Calculated properties

At the HSE06 level, the (11-20) surface of La2NiTiO6 (space group R-3) (8.3 Å film) (remark: not the ground state) shows a largest spin moment on one atom of 1.727 μB.

According to r2SCAN, RuCo4Si5 (ruthenium cobalt silicide) (space group Cmmm) (remark: doubtful: it includes the strain energy of another functional's geometry) has an energy of formation of -0.37 eV per atom.

At the r2SCAN level, a neutral N vacancy defect (Vac_N) (site 2 of 2) in Y3Zr2N4 (yttrium zirconium nitride) (space group P-3m1) (36-site supercell) shows a mean outward shift of the defect site's first shell of neighbours of 0.066 Å and a largest shift of a host atom of 0.078 Å.

At the vdW-DF-C09 level, Nb-site Mn (Mn_Nb) (site 3 of 3) in intermetallic TaNb5Mo6 (space group C2/m) (1/10 substitution) shows a density of states within about 0.4 eV of the Fermi level of 0.674 states/eV per atom.

According to r2SCAN, In3GaSb4 (indium gallium antimonide) (space group C2) has a density of states within about 0.4 eV of the Fermi level of 0.398 states/eV per atom.

At the PBEsol level, the (1 0 0) face of SrAl2Te4 (strontium aluminum telluride) (space group P4/nbm) (t_film = 12.3 Å) shows an electron affinity of 3.74 eV.

According to HISS, the (1 1 0) face of ZrRuSb (zirconium ruthenium antimonide) (space group F-43m) (t_film = 19.9 Å) has a density of states within about 0.2 eV of the Fermi level of 0.801 states/eV per atom.

According to HSE06, the (0 0 1) face of Rb3Mn2Br7 (rubidium manganese bromide) (space group I4/mmm) (t_film = 13.6 Å) (remark: not the ground state) has an ionization potential of 5.51 eV.

At the AM05 level, Al-site Zn (Zn_Al) in intermetallic IrCuAl2 (space group Fm-3m) (1/16 substitution) shows a density of states within about 0.4 eV of the Fermi level of 0.368 states/eV per atom.

According to PBEsol, Ge-site As (As_Ge) (9-fold site) in Sr5Ge3 (strontium germanide) (space group I4/mcm) (1/12 substitution) (remark: doubtful: it relaxed to a cell whose proportions differ from the given one's by over 8%) has a substitution energy of -1.10 eV.

At the MS-B86bl level, zeta′-Au5Sn shows a density of states within about 0.4 eV of the Fermi level of 0.283 states/eV per atom.

According to r2SCAN, an intermetallic Ag2Cu5(10-11) slab (space group R-3m) (t_film = 11.5 Å) has a mean distance to the nearest neighbour of 2.519 Å, a distance between the film's outermost nuclei of 11.15 Å and a shortest distance between two atoms of 2.427 Å.